First-principles data

Compound & Space group & System & lab value & Functional & Remark & Electron affinity [eV] \\
\hline
Ti3O5 & Cmcm & (001) surface, 5.0 Å film & - & PBEsol & - & 3.95 \\
(100) tetragonal Ba2 O6 Pb1 Sn1 surface & I4/m & 8.9 Å film & - & rVV10 & - & 5.55 \\
(11$\bar{2}$0) trigonal Ge1 Si5 surface & P3m1 & 7.7 Å film, hydrogen-capped & - & PBE & - & 3.49 \\
(110) zinc-blende BeS surface & F$\bar{4}$3m & 5.2 Å film & - & HSE06@PBE & - & 3.88 \\
(11$\bar{2}$0) trigonal Al1 Ga2 P2 Sb1 surface & P3m1 & 8.1 Å film & - & PBE & - & 4.04 \\
(11$\bar{2}$0) trigonal Al1 As1 Ga1 N1 surface & P3m1 & 3.6 Å film & - & PBEsol & - & 3.27 \\
ordered In$_{0.5}$Ga$_{0.5}$Se & - & lead on the indium site in a sheet, 1 in 8 & - & r²SCAN & doubtful & 4.34 \\
orthorhombic O1 Sn1 & Pmn2$_1$ & two-dimensional crystal, 2 layers & O1 Sn1 (P4/nmm): electron affinity = 3.8 eV (printed film about 4 nm thick, UPS) & HSE06@PBE & - & 2.91 \\
(100) rutile SnO$_2$ surface & - & 11.9 Å film & SnO2 (P42/mnm): electron affinity = 4.8 eV & HSE06@PBE & - & 6.32 \\
rhombohedral Sb2 Sn1 Te4 & R$\bar{3}$m & two-dimensional crystal, 2 layers & - & r2SCAN+rVV10 & - & 4.28 \\
(11$\bar{2}$0) rhombohedral Al$_4$C$_3$ surface & - & 5.0 Å film & - & HSE06+D3(BJ) & - & 4.17 \\
(11$\bar{2}$0) trigonal H3 I1 Sr2 surface & P$\bar{3}$m1 & 10.6 Å film & - & HSE06 & - & 1.05 \\
Sn3SiS4Se4 & - & sheet & - & r²SCAN & doubtful & 5.54 \\
Sc2O3 & R-3c & (0001) surface, 4.7 Å film & - & PBEsol & - & 1.48 \\
monoclinic ordered W$_{0.5}$Mo$_{0.5}$SSe & Cm & two-dimensional crystal, 2 layers & - & LDA & doubtful & 4.32 \\
α-quartz SiO2 & P3221 & (0001) surface, 10.9 Å film & SiO2 (amorphous): electron affinity = 0.9 eV (300 K, approximate) & PBEsol & - & 4.62 \\